First-principles data

Calculations on aqueous [GaF3(H2O)3] (octahedral, singlet) with B3LYP-D4/C-PCM with no outer waters yield a highest harmonic vibrational frequency of 3820 cm^-1.
Calculations on [Ta(NH2O)(OH)4(H2O)] in aqueous solution (distorted pentagonal bipyramidal, singlet, ligand bound by 1 O on N and 1 amine N; ligand, in any protonation state: hydroxylamine) with B3LYP-D4/C-PCM with no outer waters yield a highest harmonic vibrational frequency of 3837 cm^-1.
With B3LYP-D4/C-PCM with no outer waters, we obtain for aqueous-phase [Ga(C2H6O2)(H2O)4]3+ (octahedral, singlet, ligand bound by 2 alcohol OH, protonated at coordinated alcohol O ×2; ligand, in any protonation state: ethylene glycol) a highest harmonic vibrational frequency of 3784 cm^-1.
Calculations on aqueous [Si(C6H5O)(OH)3] (tetrahedral, singlet, ligand bound by 1 phenolic O; ligand, in any protonation state: phenolate) with B3LYP-D4/C-PCM with no outer waters yield a highest harmonic vibrational frequency of 3814 cm^-1.
With B3LYP-D4/C-PCM with no outer waters, we obtain for [MoCl2(OH)(H2O)3] in aqueous solution (six-coordinate octahedral, total spin 3/2) a highest harmonic vibrational frequency of 3804 cm^-1.
Calculations on [Ni(NH3)3(OH)(H2O)2]+ in water (octahedral, spin multiplicity 3) with B3LYP-D4/C-PCM with no outer waters yield a highest harmonic vibrational frequency of 3825 cm^-1.
With B3LYP-D4/C-PCM with no outer waters, we obtain for [Pd(NH2OH)2(H2O)2]2+ (solvent: water) (square planar, singlet, ligand bound by 2 amine N, protonated at O on N ×2; ligand, in any protonation state: hydroxylamine) a highest harmonic vibrational frequency of 3779 cm^-1.
With B3LYP-D4/C-PCM with no outer waters, we obtain for [TiO(C2O4)(OH)2]²⁻ in aqueous solution (distorted square pyramidal, singlet, ligand bound by 2 carboxyl O; ligand, in any protonation state: oxalate) a highest harmonic vibrational frequency of 3819 cm^-1.
Calculations on [Cu(C6H4O2)2]²⁻ in aqueous solution (square planar, doublet, ligand bound by 4 phenolic O; ligand, in any protonation state: catecholate) with B3LYP-D4/C-PCM with no outer waters yield a highest harmonic vibrational frequency of 3182 cm^-1.
With B3LYP-D4/C-PCM with no outer waters, we obtain for [WF4(OH)(H2O)] in aqueous solution (doublet state, octahedral geometry) a highest harmonic vibrational frequency of 3800 cm^-1.
With B3LYP-D4/C-PCM with no outer waters, we obtain for aqueous [MnCl4]²⁻ (tetrahedral, sextet) a highest harmonic vibrational frequency of 261 cm^-1.
With B3LYP-D4/C-PCM with no outer waters, we obtain for [Ag(SO4)(H2O)3]⁻ in aqueous solution (distorted tetrahedral, singlet, ligand bound by 1 sulfuryl O; ligand, in any protonation state: sulfate) (remark: a structure keeps a stray imaginary mode) a highest harmonic vibrational frequency of 3829 cm^-1.